Calculated properties

HfMn3Mg8 (#156) by PBEsol -> average DOS within approximately ±0.4 eV of the Fermi level 0.771 states/eV per atom, spin polarisation near the Fermi level -53.55 %, largest atomic spin magnetic moment 3.844 Bohr magnetons
YTaPb (#129), fixed YTaGe cell by HISS -> calculated bandgap 0.00 eV
TiHf2TaO8 (C222) by SOGGA11 (remark: not the ground state) -> average DOS within approximately ±0.4 eV of the Fermi level 0.326 states/eV per atom, spin polarisation near the Fermi level 77.02 %, largest atomic spin magnetic moment 0.779 Bohr magnetons
WCo2 (#12) by vdW-DF-C09 -> average DOS within approximately ±0.2 eV of the Fermi level 1.108 states/eV per atom
Nb5Te4 (#87), under uniaxial strain of +3% in the [001] direction, other dimensions fixed by PET-OMat-S (machine-learned potential) -> elastic strain energy 3.613 meV atom⁻¹, uniaxial stress (tension positive) 1.639 GPa
Cu3Ga (#225) by LDA -> formation energy -0.10 eV per atom
In5GaP3Sb3 (#156) by HSE12 -> calculated bandgap 0.00 eV
Sr2RuFeO6 (#12), -1% axial strain in the [100] direction by PBEsol (remark: doubtful) -> uniaxial stress (tension positive) -1.962 GPa
Ba4Hf3O10 (#139) by LAK (remark: doubtful) -> hole effective mass (harmonic mean over directions) 1.487 m0
LaAuOS (Cmme) by SevenNet-0 (machine-learned potential) -> volume 19.6 A^3/atom
Nb3Ru4Ti (#139) by r2SCAN -> average DOS within approximately ±0.2 eV of the Fermi level 0.886 states/eV per atom, shear modulus (VRH average) 81.98 GPa, isotropic Young's modulus in the Voigt–Reuss–Hill (VRH) scheme 221.1 GPa, elastic tensor component C11 344.2 GPa, elastic tensor component C12 198.8 GPa, elastic tensor component C13 195.3 GPa
Mg3ZnPb2S4Se2 (#1), +1.5% biaxial strain in (001), no Poisson relaxation by r2SCAN -> hole effective mass (harmonic mean over directions) 1.431 m0, elastic strain energy 3.673 meV atom⁻¹, mean in-plane stress σ_∥ (positive = tensile) 1.518 GPa
Sr2Pd3ZnGe4 (#115) by r2SCAN -> a-axis length 4.378 angstrom, lattice constant c 10.36 angstrom, crystal density 7.114 g/cm³, mean nearest-neighbor separation 2.704 angstrom, shortest center-to-vertex distance in the Ge coordination polyhedron 2.534 angstrom, first-shell Ge bond distance (max.) 2.574 angstrom
Ba2HfO4 (#139) by HSE06 -> elastic tensor component C33 197.8 GPa, elastic tensor component C44 48.49 GPa, VRH Poisson's ratio 0.275, longitudinal sound velocity v_l (polycrystalline) 5.248 km/s, v_t (polycrystal) 2.926 km/s, Debye temperature (elastic) 379.8 K
Mn3Pt5 (#10), (001) biaxial strain, ε = +0.5% by PBEsol -> volume 14.3 A^3/atom
TaCo2 (#227) by WC -> average DOS within approximately ±0.2 eV of the Fermi level 1.407 states/eV per atom, spin polarisation near the Fermi level -15.10 %, largest atomic spin magnetic moment 0.291 Bohr magnetons